- N2H4* → NH2NH* + H* on EtCp-precovered Ir(111) (1.2 EtCp/nm²), 1.61 nm² cell: harmonic transition-state theory on optB88-vdW//rev-vdW-DF2 (remark: the same calculation in rev-vdW-DF2 missed its lab check on clean surfaces' barriers) lg(k_fwd/s⁻¹) at 200 °C 5.3, lg(k_fwd/s⁻¹) at 300 °C 6.5, lg(k_fwd/s⁻¹) at 400 °C 7.2, log10 of the reverse reaction rate per site in s⁻¹ at unit coverages and 300 °C 6.5
- the reaction Ru(C2H5)Cp(CO)2* → Ru(C2H5)Cp(CO)* + CO* on Ru(10-15) precovered with 4.1 C2H5 per nm², 1.69 nm² cell: harmonic transition-state theory on optB88-vdW//rev-vdW-DF2 (remark: the same calculation in rev-vdW-DF2 missed its lab check on clean surfaces' barriers; may be too fast, as any rise to the separated fragments isn't counted) lg(k_fwd/s⁻¹) at 200 °C 11.2, lg(k_fwd/s⁻¹) at 300 °C 11.5, lg(k_fwd/s⁻¹) at 400 °C 11.8
- decomposition of surface-bound CH2CH(CH)O to surface-bound CHCH(CH)O and hydrogen adatom on Rh(100): harmonic transition-state theory on RPBE//rev-vdW-DF2 lg(k_fwd/s⁻¹) at 200 °C 6.5, lg(k_fwd/s⁻¹) at 300 °C 7.7, lg(k_fwd/s⁻¹) at 400 °C 8.5, log10 of the reverse reaction rate per site in s⁻¹ at unit coverages and 300 °C 8.2
- reaction MoCp2Cl2* → MoCp2Cl* + Cl* on Mo(110): harmonic transition-state theory on rev-vdW-DF2 (remark: this method missed its lab check on barriers; it probably has a faster way to split; further bonds break past the saddle) lg(k_fwd/s⁻¹) at 200 °C 9.8, lg(k_fwd/s⁻¹) at 300 °C 10.3, lg(k_fwd/s⁻¹) at 400 °C 10.6, reactive sticking coefficient at 300 °C (log10) 0.0